wurtzite aluminum nitride (P63mc, no. 186), Ti_Al defect, charge -1, spin 1, about C3v symmetry, nucleus: Al with 4 N at 1.85 to 1.92 Å, 2.93 Å from the atom with the most spin, mean of 3 alike by HSE06 (remark: the isotropic part lacks core polarization) → aluminum-27 A-tensor principal value closest to zero 6.33 MHz, principal ²⁷Al hyperfine coupling of second-largest magnitude 7.00 MHz, aluminum-27 A-tensor principal value with the largest magnitude 7.77 MHz